GdLuGa₂Al₄ (P4/mmm, tetragonal) | r²SCAN | shear modulus of elasticity: 60.4 GPa | Young's modulus: 145 GPa
EuTa2O6 (P4/mmm) | PBE | shear modulus of elasticity: 89.3 GPa | Young's modulus: 233 GPa
FePO4·H2O (C2/c) | r2SCAN+U | shear modulus of elasticity: 45 GPa | Young's modulus: 113 GPa
BeB₂O₄ (I4̄, tetragonal) | r²SCAN | shear modulus of elasticity: 172 GPa | Young's modulus: 412 GPa
Ca₂Au₄CdSn (Amm2, orthorhombic) | r²SCAN | shear modulus of elasticity: 19 GPa | Young's modulus: 52 GPa
ScBC (Cmcm, orthorhombic) | r²SCAN | shear modulus of elasticity: 105 GPa | Young's modulus: 257 GPa
Mg₂PdF₆ (P3̄1m, trigonal) | r2SCAN+rVV10 | shear modulus of elasticity: 23 GPa | Young's modulus: 57 GPa
CsTe₂O₆ (R3̄m, rhombohedral) | r²SCAN | shear modulus of elasticity: 74 GPa | Young's modulus: 183 GPa
MnFeGe (P3̄m1, trigonal) | r²SCAN | shear modulus of elasticity: 56 GPa | Young's modulus: 141 GPa
ordered RuSn₀.₂₅Si₀.₇₅ (R3, rhombohedral), without spin polarization | r²SCAN | shear modulus of elasticity: 98 GPa | Young's modulus: 254 GPa
LiGd₂Al (Fm3̄m, cubic) | r²SCAN | shear modulus of elasticity: 28.2 GPa | Young's modulus: 70 GPa
NdRu₂Si₂ (I4/mmm, tetragonal) | r²SCAN | shear modulus of elasticity: 87.2 GPa | Young's modulus: 217 GPa